DFT results

HSE06 hybrid DFT predicts that CaAlSiN3 [Cc] has a calculated band gap E_g of 4.73 eV. As measured, CaAlSiN3 (orthorhombic, Cmc21) has a band gap of 4.91 eV.